| crystal | symmetry | method | energy above the other structure by the RPA [meV per atom] |
|---|---|---|---|
| AgScS2 | R3m | the RPA on two polymorphs (on r2SCAN's orbitals) | -2 |